First-principles data

Q: What does hybrid DFT (HSE06) give for the Fe interstitial (Fe_i) in monoclinic hafnium oxide [P2_1/c] (charge 0, spin 1, about C1 symmetry, nucleus: O with 4 Hf at 2.16 to 2.32 Å and 1 Fe at 2.41 Å, 2.41 Å from the atom with the most spin) (remark: the sign means little, as η is near 1)?
A: The ¹⁷O quadrupole coupling constant is 0.76 MHz and the EFG asymmetry parameter η is 0.95.

Q: What does r2SCAN on HSE06 geometries give for the C–Ga complex (C_O–Ga_Si) in quartz (silica) [P3_221] (charge 0, spin 1/2, about C1 symmetry, nucleus: O with 2 Si at 1.60 to 1.61 Å, 2.86 Å from the atom with the most spin)?
A: The ¹⁷O quadrupole coupling constant is -5.19 MHz and the site spin magnetisation (Voronoi-cell integration) is 0.016 electrons.

Q: What does r2SCAN on HSE06 geometries give for Fe substituting for Al (Fe_Al) in alpha-alumina [R-3c] (charge +1, spin 1, about C1 symmetry, nucleus: O with 1 Fe at 1.84 Å and 3 Al at 1.90 to 2.05 Å, 1.84 Å from the atom with the most spin)?
A: The ¹⁷O quadrupole coupling constant is -4.55 MHz and the site spin magnetisation (Voronoi-cell integration) is 0.063 electrons.